Calculated properties

Q: What does rev-vdW-DF2 give for Al(dmap)(CH3)2 adsorbed on Al/Ni-terminated NiAl(110) precovered with 2.4 dmap per nm² (1.64 nm² cell, dmap: 1-dimethylamino-2-propoxide) (remark: the layer has a lower arrangement that the search missed)?
A: The longest Al–C bond in the adsorbed species is 1.98 angstrom, the longest intra-adsorbate C-C bond length is 1.54 angstrom, the Al–O bond length in the adsorbate is 1.77 angstrom, the C–O bond length in the adsorbate is 1.41 angstrom, the Al–N bond length in the adsorbate is 2.09 angstrom and the longest C–N bond in the adsorbed species is 1.49 angstrom.

Task: estimate the rev-vdW-DF2 result for Al(CH3)2Cl adsorbed on Al-terminated RuAl(100) precovered with 3.1 (Cp) per nm² (1.61 nm² surface supercell).
Answer: longest Al–C bond in the adsorbed species 1.97 angstrom and Al–Cl bond length in the adsorbate 2.19 angstrom